At the DFT (PBEsol) level, Ti$_4$C$_2$SSe (P$\bar{6}$m2, no. 187) shows an electrical resistivity at 300 K of 17 micro-ohm cm.

At the DFT (r2SCAN) level, TaMoPt$_2$ (Cmmm, no. 65) (remark: doubtful) shows an electrical resistivity at 300 K of 26 micro-ohm cm.

At the DFT (PBEsol) level, CuInSn (R-3m) shows an electrical resistivity at 300 K of 8 micro-ohm cm.

According to DFT (PBEsol), ZrMoC (P31m) (on the lattice of TiMoC) has an electrical resistivity at 300 K of 66 micro-ohm cm.